{"formula": "CaCs2Cu2S4", "sg": "C2/m", "xc": "optPBE-vdW", "DOS near EF (about ±0.2 eV) [states/eV per atom]": 0.866}
{"formula": "FeB2 (iron diboride)", "sg": "Pmmn", "xc": "r²SCAN", "DOS near EF (about ±0.2 eV) [states/eV per atom]": 0.254}
{"formula": "Cu4InSn2Sb", "sg": "Pmm2", "xc": "HSE", "DOS near EF (about ±0.2 eV) [states/eV per atom]": 0.256}
{"formula": "Ga2Ir3Ta", "sg": "P4/mmm", "case": "pressure: 5 GPa", "xc": "HSE", "DOS near EF (about ±0.2 eV) [states/eV per atom]": 0.217, "modulus of rigidity (Hill average) [GPa]": 133.1, "polycrystalline Young's modulus (Hill) [GPa]": 347.5, "elastic constant C11 [GPa]": 500.0, "elastic constant C12 [GPa]": 187.4, "elastic constant C13 [GPa]": 212.9}
{"formula": "NbS2Se4Sn2", "sg": "P3m1", "case": "biaxial ε∥ = -2.4%, (0001) plane", "xc": "DFT-LDA", "DOS near EF (about ±0.2 eV) [states/eV per atom]": 0.548}
{"formula": "Ag4Ge3Sr", "sg": "P4/mmm", "case": "using the SrZn4Ge3 cell parameters", "xc": "GGA-PBEsol", "DOS near EF (about ±0.2 eV) [states/eV per atom]": 0.350}
{"formula": "U (metallic uranium)", "sg": "Im-3m", "xc": "DFT-LDA", "DOS near EF (about ±0.2 eV) [states/eV per atom]": 3.572, "mean Fermi speed [10⁵ m/s]": 3.234}
{"formula": "Cr2PdTe6", "sg": "P-31m", "case": "pressure: 2 GPa", "xc": "vdW-DF2", "DOS near EF (about ±0.2 eV) [states/eV per atom]": 0.407, "spin polarization near EF [%]": 33.25, "highest spin magnetic moment among all atomic sites [μB]": 2.660}
{"formula": "FeGaPt2", "sg": "P4/mmm", "xc": "GGA-PBEsol", "DOS near EF (about ±0.2 eV) [states/eV per atom]": 0.867, "mean Fermi speed [10⁵ m/s]": 1.932, "spin polarization near EF [%]": -85.61, "highest spin magnetic moment among all atomic sites [μB]": 2.793, "μ_orb of the most magnetic element [μB]": 0.129, "modulus of rigidity (Hill average) [GPa]": 73.80}
{"formula": "ordered NaSi0.75Ge0.25", "sg": "Pmm2", "case": "+1% (010) biaxial strain, out-of-plane dimension fixed", "xc": "GGA-PBEsol", "DOS near EF (about ±0.2 eV) [states/eV per atom]": 0.271, "total energy per atom referenced to zero strain [meV per atom]": 1.355, "half-trace of the in-plane stress tensor (compression negative) [GPa]": 0.886}
{"formula": "GeNiS3", "sg": "P-31m", "case": "using the SnGeS3 cell parameters", "xc": "rev-vdW-DF2", "remark": "doubtful", "DOS near EF (about ±0.2 eV) [states/eV per atom]": 0.725}
{"formula": "Ge2RuY3Zn3", "sg": "P-62m", "xc": "r2SCAN+SOC", "DOS near EF (about ±0.2 eV) [states/eV per atom]": 0.452}
{"formula": "B6NbSc2", "sg": "P6/mmm", "xc": "WC", "DOS near EF (about ±0.2 eV) [states/eV per atom]": 0.187}
{"formula": "Y3PdAg2", "sg": "P4/mmm", "xc": "r²SCAN", "DOS near EF (about ±0.2 eV) [states/eV per atom]": 0.738, "modulus of rigidity (Hill average) [GPa]": 31.82, "polycrystalline Young's modulus (Hill) [GPa]": 84.14, "elastic constant C11 [GPa]": 125.8, "elastic constant C12 [GPa]": 54.61, "elastic constant C13 [GPa]": 58.55}
{"formula": "Mn3W5", "sg": "I4/mmm", "case": "using the Fe5Mn3 cell parameters", "xc": "MS-B86bl", "DOS near EF (about ±0.2 eV) [states/eV per atom]": 0.707}
{"formula": "IrCo2", "sg": "Fd-3m", "xc": "DFT-LDA", "DOS near EF (about ±0.2 eV) [states/eV per atom]": 1.912, "spin polarization near EF [%]": -21.58, "highest spin magnetic moment among all atomic sites [μB]": 1.656}